Formula & Case & Theory & Remark & Result \\
\hline
SiO₂ (amorphous, Si-CH₃ coverage 4.1 nm⁻²) & etch step (*O)2Si(CH3)2 + HF(g) + NH3(g) → (*O)SiF(CH3)2 + *OH + NH3(g) (HF breaking the Si-O back bond, with NH3 as the proton's relay), central Si with r(Si–O) = 1.64, 1.65 Å and r(Si–C) = 1.84, 1.85 Å before reaction, scissile bond 1.64 Å, A_cell = 1.45 nm² & transition-state theory on HSE06-D3(BJ)//r²SCAN+rVV10 with a ωB97M-V cluster correction & r2SCAN+rVV10 missed its lab check on barriers; may include the release of crowding strain; one patch of a glass that a learned potential made; one site of one small amorphous model & log10 of the rate constant of crossing the barrier in s⁻¹ (from the adsorbed state, 25 °C) -5.3; log10 of the rate constant of crossing the barrier in s⁻¹ (from the adsorbed state, 250 °C) 1.6; log10 of the rate constant of crossing the barrier in s⁻¹ (from the adsorbed state, 600 °C) 5.2 \\
otherwise clean Si0.5Ge0.5(001)-2×1, strained to the lattice of Si (−2.0%) & reaction GaCH3* → Ga* + CH3* (decomposition of an adsorbed fragment; the group's CH3 moves to a surface Ge atom that is bonded to its site) bridging neighbouring atoms of two dimers in one row (Si and Si), 2.36 nm² cell & transition-state theory on RPBE//r²SCAN+rVV10 & r2SCAN+rVV10 missed its lab check on barriers; one random arrangement of the alloy; the reference surface relaxed to a lower form & log10 of the rate constant of crossing the barrier in s⁻¹ (400 °C) 4.6; log10 of the rate constant of crossing the barrier in s⁻¹ (600 °C) 6.5; log10 of the rate constant of crossing the barrier in s⁻¹ (800 °C) 7.7; log10 of the rate constant of crossing the barrier in s⁻¹ (1000 °C) 8.5 \\
hydroxylated wurtzite ZnO(0001) with 5.6×10¹⁴ cm⁻² bridging OH groups & reaction O-InMe(dmp)* + H2O → O-In(OH)(dmp)* + CH4 (co-reactant's ligand exchange; following O-H* + InMe2(dmp) → O-InMe(dmp)* + CH4; the grafted In is bonded to one O and one OH of the surface; dmp = 3-dimethylaminopropyl), surface cell area 1.08 nm² & transition-state theory on rev-vdW-DF2//r²SCAN+rVV10 & r2SCAN+rVV10 missed its lab check on barriers; a higher saddle may lie on the way; other bonds change too; the polar slab has an unscreened field; the reference surface relaxed to a lower form & log10 of the rate constant of crossing the barrier in s⁻¹ (from the adsorbed state, 400 °C) 3.6 \\
β-Si₃N₄(0001) slab capped with 6.0 NH₂/nm² and 6.0 NH/nm² & etch step (*N)2(*NH)Si(CH3) + HF(g) + H2O(g) → (*N)2SiF(CH3)···*NH2 + H2O(g) (HF adding across the Si-N back bond (to *NH), with H2O as the proton's relay), 1.50 nm² supercell & transition-state theory on HSE06-D3(BJ)//r²SCAN+rVV10 with a ωB97M-V cluster correction & r2SCAN+rVV10 missed its lab check on barriers; a proton is already shared or passed in the adsorbed state; the products lie above the transition state & log10 of the rate constant of crossing the barrier in s⁻¹ (from the adsorbed state, 25 °C) -10.3; log10 of the rate constant of crossing the barrier in s⁻¹ (from the adsorbed state, 250 °C) -0.9; log10 of the rate constant of crossing the barrier in s⁻¹ (from the adsorbed state, 600 °C) 4.1 \\
Ge(111), with one H on each top Ge atom & etch step I(g) → I (on its neighbour Ge), with the surface's Ge-Ge (the named bond) parted, which frees GeI3 (the first reaction of I• near the Ge-Ge back bond of (*Ge)GeI3), 1.25 nm² cell & transition-state theory on HSE06-D3(BJ)//r²SCAN+rVV10 with a ωB97M-V cluster correction & r2SCAN+rVV10 missed its lab check on barriers; a barrierless path may exist; a lower path may exist; another bond may react more easily; semilocal DFT tends to lower or remove radicals' barriers & log10 of the rate constant of crossing the barrier in s⁻¹ (from the adsorbed state, 25 °C) -4.2; log10 of the rate constant of crossing the barrier in s⁻¹ (from the adsorbed state, 250 °C) 3.0; log10 of the rate constant of crossing the barrier in s⁻¹ (from the adsorbed state, 600 °C) 6.9 \\
GaN(0001), with NH2 on three in four of the top Ga atoms and NH3 on the rest & etch step *Ga + *NH2 + HF(g) + NH3(g) → *Ga-F + NH3(g) + NH3(g) (HF turning NH2 into NH3, with NH3 as the proton's relay), 1.05 nm² cell & transition-state theory on rev-vdW-DF2//r²SCAN+rVV10 & not checked against measurements; the polar slab has an unscreened field & log10 of the rate constant of crossing the barrier in s⁻¹ (from an intermediate, 25 °C) -10.4; log10 of the rate constant of crossing the barrier in s⁻¹ (from an intermediate, 250 °C) -0.2; log10 of the rate constant of crossing the barrier in s⁻¹ (from an intermediate, 600 °C) 5.1 \\
α-Al₂O₃(0001) hydroxylated to 15.3 bridging OH/nm² & reaction O-H* + SnMe4 → O-SnMe3* + CH4 (first ligand exchange), 1.37 nm² surface cell & transition-state theory on r²SCAN+rVV10 & this method missed its lab check on barriers & log10 of the rate constant of crossing the barrier in s⁻¹ (from the adsorbed state, 100 °C) -9.7; log10 of the rate constant of crossing the barrier in s⁻¹ (from the adsorbed state, 200 °C) -5.0; log10 of the rate constant of crossing the barrier in s⁻¹ (from the adsorbed state, 300 °C) -1.9; log10 of the rate constant of crossing the barrier in s⁻¹ (from the adsorbed state, 400 °C) 0.2 \\
clean GaSb(110) & reaction AsH2C(CH3)3(g) → AsHC(CH3)3* + H* (dissociative adsorption; AsHC(CH3)3 goes to the Ga atom and H to the Sb atom) at two bonded surface atoms (bare Ga and bare Sb), 1.58 nm² cell & transition-state theory on ωB97M-V//r²SCAN+rVV10 & r2SCAN+rVV10 missed its lab check on barriers & log10 of the rate constant of crossing the barrier in s⁻¹ (from the adsorbed state, 400 °C) 1.5; log10 of the rate constant of crossing the barrier in s⁻¹ (from the adsorbed state, 550 °C) 3.6; log10 of the rate constant of crossing the barrier in s⁻¹ (from the adsorbed state, 700 °C) 5.0 \\
bare InAs(110) & reaction TiCl4 → TiCl3* + Cl* (dissociative adsorption), 1.57 nm² cell & transition-state theory on rev-vdW-DF2//r²SCAN+rVV10 & r2SCAN+rVV10 missed its lab check on barriers & log10 of the rate constant of crossing the barrier in s⁻¹ (from the adsorbed state, 100 °C) 9.3; log10 of the rate constant of crossing the barrier in s⁻¹ (from the adsorbed state, 200 °C) 10.0; log10 of the rate constant of crossing the barrier in s⁻¹ (from the adsorbed state, 300 °C) 10.5; log10 of the rate constant of crossing the barrier in s⁻¹ (from the adsorbed state, 400 °C) 10.8 \\
hydroxylated β-Ga₂O₃(010) with 5.8 terminal and 5.8 bridging OH/nm² & reaction O-H* + AlMe3 → O-AlMe2* + CH4 (first ligand exchange), surface cell area 1.37 nm² & transition-state theory on rev-vdW-DF2//r²SCAN+rVV10 & r2SCAN+rVV10 missed its lab check on barriers & log10 of the rate constant of crossing the barrier in s⁻¹ (from the adsorbed state, 100 °C) 7.9; log10 of the rate constant of crossing the barrier in s⁻¹ (from the adsorbed state, 200 °C) 9.0; log10 of the rate constant of crossing the barrier in s⁻¹ (from the adsorbed state, 300 °C) 9.8; log10 of the rate constant of crossing the barrier in s⁻¹ (from the adsorbed state, 400 °C) 10.3 \\
adsorbate-free Al(111) & reaction ZnEt* → Zn* + Et* (further dissociation; following ZnEt2 → ZnEt* + Et*; the grafted Zn is bonded to three Al of the surface), surface cell area 1.10 nm² & transition-state theory on RPBE//r²SCAN+rVV10 & not checked against measurements & log10 of the rate constant of crossing the barrier in s⁻¹ (100 °C) 1.1; log10 of the rate constant of crossing the barrier in s⁻¹ (200 °C) 3.4; log10 of the rate constant of crossing the barrier in s⁻¹ (300 °C) 5.0; log10 of the rate constant of crossing the barrier in s⁻¹ (400 °C) 6.1 \\
bare Co(0001) & reaction SiH2Cl* → SiH2* + Cl* (further dissociation; following SiH2Cl2 → SiH2Cl* + Cl*; the grafted Si is bonded to three Co of the surface), 0.84 nm² cell & transition-state theory on r²SCAN+rVV10 & not checked against measurements & log10 of the rate constant of crossing the barrier in s⁻¹ (100 °C) 10.3; log10 of the rate constant of crossing the barrier in s⁻¹ (200 °C) 10.8; log10 of the rate constant of crossing the barrier in s⁻¹ (300 °C) 11.1; log10 of the rate constant of crossing the barrier in s⁻¹ (400 °C) 11.4 \\
amorphous InGaZnO4 with 6.9 OH per nm² & reaction O-H* + InCl3 → O-InCl2* + HCl (first ligand exchange), 1.16 nm² cell & transition-state theory on rev-vdW-DF2//r²SCAN+rVV10 & r2SCAN+rVV10 missed its lab check on barriers; a lower path may exist; a more strongly bound state lies off this path; one patch of a glass that a learned potential made; the gas binds more strongly elsewhere, from where a barrier would be higher; the products lie above the transition state & log10 of the rate constant of crossing the barrier in s⁻¹ (from the adsorbed state, 100 °C) -1.9; log10 of the rate constant of crossing the barrier in s⁻¹ (from the adsorbed state, 200 °C) 1.4; log10 of the rate constant of crossing the barrier in s⁻¹ (from the adsorbed state, 300 °C) 3.6 \\
Si(100)-(2×1):F with one F on each dimer atom & etch step (*Si)SiF3 + Br(g) → *Si• + SiBrF3(g) (Br• breaking the last Si-Si back bond; once the site has reacted with 2 F2), surface unit cell of 1.18 nm² & transition-state theory on HSE06-D3(BJ)//r²SCAN+rVV10 & this method missed its lab check on barriers; a barrierless path may exist; its electronic state is in doubt; semilocal DFT tends to lower or remove radicals' barriers & log10 of the rate constant of crossing the barrier in s⁻¹ (from the adsorbed state, 25 °C) 2.8; log10 of the rate constant of crossing the barrier in s⁻¹ (from the adsorbed state, 250 °C) 6.8 \\
hydroxylated monoclinic HfO₂(-111) with 2.3 singly coordinated (terminal) OH, 2.3 bridging OH and 2.3 H₂O per nm² & reaction O-H* + AlMe2(OiPr) → O-AlMe(OiPr)* + CH4 (first ligand exchange), surface cell area 1.31 nm² & transition-state theory on r²SCAN+rVV10 & this method missed its lab check on barriers; other bonds change too & log10 of the rate constant of crossing the barrier in s⁻¹ (from the adsorbed state, 100 °C) 4.8; log10 of the rate constant of crossing the barrier in s⁻¹ (from the adsorbed state, 200 °C) 6.5; log10 of the rate constant of crossing the barrier in s⁻¹ (from the adsorbed state, 300 °C) 7.5; log10 of the rate constant of crossing the barrier in s⁻¹ (from the adsorbed state, 400 °C) 8.3 \\
LaF₃(0001) & ligand transfer F* + SiHCl3 → Cl* + SiHFCl2, which hands Cl to a top La atom (originally bonded to 9 F), surface unit cell of 1.33 nm² & transition-state theory on ωB97M-V//r²SCAN+rVV10 & r2SCAN+rVV10 missed its lab check on barriers; a higher saddle may lie on the way; other bonds change too & log10 of the rate constant of crossing the barrier in s⁻¹ (from the adsorbed state, 150 °C) 10.4; log10 of the rate constant of crossing the barrier in s⁻¹ (from the adsorbed state, 250 °C) 10.8; log10 of the rate constant of crossing the barrier in s⁻¹ (from the adsorbed state, 350 °C) 11.1 \\
monolayer WSe2 & etch step O3(g) → O (on 1 Se) + O2 (near the surface, with no covalent bond to it) (O3 breaking its O-O bond), 1.51 nm² cell & transition-state theory on HSE06-D3(BJ)//r²SCAN+rVV10 & not checked against measurements; a spin crossing wasn't calculated; its electronic state is in doubt & log10 of the rate constant of crossing the barrier in s⁻¹ (from the adsorbed state, 25 °C) -1.8; log10 of the rate constant of crossing the barrier in s⁻¹ (from the adsorbed state, 250 °C) 4.5 \\
adsorbate-free W(110) & reaction Me* → CH2* + H* (ligand's decomposition on a metal; following CH4 → Me* + H), surface cell area 1.13 nm² & transition-state theory on RPBE//r²SCAN+rVV10 & - & log10 of the rate constant of crossing the barrier in s⁻¹ (100 °C) 6.8; log10 of the rate constant of crossing the barrier in s⁻¹ (200 °C) 8.2; log10 of the rate constant of crossing the barrier in s⁻¹ (300 °C) 9.1; log10 of the rate constant of crossing the barrier in s⁻¹ (400 °C) 9.8 \\
otherwise clean AlSb(110) & reaction CH3* + H* → CH4(g) (recombinative desorption) at two top atoms that face each other across a trough (Al-CH3 and Sb-H), 1.61 nm² cell & transition-state theory on RPBE//r²SCAN+rVV10 & r2SCAN+rVV10 missed its lab check on barriers & log10 of the rate constant of crossing the barrier in s⁻¹ (400 °C) 4.3; log10 of the rate constant of crossing the barrier in s⁻¹ (550 °C) 5.7; log10 of the rate constant of crossing the barrier in s⁻¹ (700 °C) 6.7 \\
clean 2×2-reconstructed AlN(0001) with aluminum adatoms & reaction NH2N(CH3)2(g) → NH2* + N(CH3)2* (dissociative adsorption; NH2 goes to the Al rest atom and N(CH3)2 to the Al adatom) at an adatom and the nearest rest atom (bare Al and bare Al), 1.00 nm² surface cell & transition-state theory on r²SCAN+rVV10 & this method missed its lab check on barriers & log10 of the rate constant of crossing the barrier in s⁻¹ (from the adsorbed state, 1100 °C) 11.9; log10 of the rate constant of crossing the barrier in s⁻¹ (from the adsorbed state, 1350 °C) 12.1; log10 of the rate constant of crossing the barrier in s⁻¹ (from the adsorbed state, 1600 °C) 12.3 \\
adsorbate-free Pt(111) & reaction WCl4* → WCl3* + Cl* (further dissociation; following WCl5 → WCl4* + Cl*; the grafted W is bonded to three Pt of the surface), surface cell area 1.07 nm² & transition-state theory on r²SCAN+rVV10 & not checked against measurements; its electronic state is in doubt & log10 of the rate constant of crossing the barrier in s⁻¹ (100 °C) 10.7; log10 of the rate constant of crossing the barrier in s⁻¹ (200 °C) 11.1; log10 of the rate constant of crossing the barrier in s⁻¹ (300 °C) 11.4; log10 of the rate constant of crossing the barrier in s⁻¹ (400 °C) 11.6 \\
clean Ge(001) 2×1 & reaction AsH3(g) → AsH2* + H* (dissociative adsorption; AsH2 goes to the Ge atom and H to the P atom) at the two atoms of one dimer (bare Ge and bare P), surface cell area 2.56 nm² & transition-state theory on HSE06-D3(BJ)//r²SCAN+rVV10 & r2SCAN+rVV10 missed its lab check on barriers; its electronic state is in doubt; the adsorbed state is at another site & log10 of the rate constant of crossing the barrier in s⁻¹ (from the adsorbed state, 300 °C) 4.8; log10 of the rate constant of crossing the barrier in s⁻¹ (from the adsorbed state, 400 °C) 5.9; log10 of the rate constant of crossing the barrier in s⁻¹ (from the adsorbed state, 500 °C) 6.8 \\
adsorbate-free anatase TiO₂(101) & reaction SiCl4 → SiCl3* + Cl* (dissociative adsorption), 1.16 nm² surface cell & transition-state theory on HSE06-D3(BJ)//r²SCAN+rVV10 & r2SCAN+rVV10 missed its lab check on barriers; a barrierless path may exist & log10 of the rate constant of crossing the barrier in s⁻¹ (from the adsorbed state, 100 °C) 8.9; log10 of the rate constant of crossing the barrier in s⁻¹ (from the adsorbed state, 200 °C) 9.6; log10 of the rate constant of crossing the barrier in s⁻¹ (from the adsorbed state, 300 °C) 10.0; log10 of the rate constant of crossing the barrier in s⁻¹ (from the adsorbed state, 400 °C) 10.3 \\
otherwise H-covered InN(0001) & reaction Ga(C2H5)3(g) + NH2* → NH(Ga(C2H5)2)* + C2H6(g) (exchange with a surface group; the two bonds swap partners) at a surface In atom, H on three top atoms in four, a neighbouring In bears H, 1.30 nm² cell & transition-state theory on HSE06-D3(BJ)//r²SCAN+rVV10 & not checked against measurements; a higher saddle may lie on the way; a lower path may exist; the saddle covers only a later part of the step; the surface rearranged as it relaxed & log10 of the rate constant of crossing the barrier in s⁻¹ (from the start of the path, 400 °C) -0.1; log10 of the rate constant of crossing the barrier in s⁻¹ (from the start of the path, 550 °C) 2.3; log10 of the rate constant of crossing the barrier in s⁻¹ (from the start of the path, 700 °C) 4.0 \\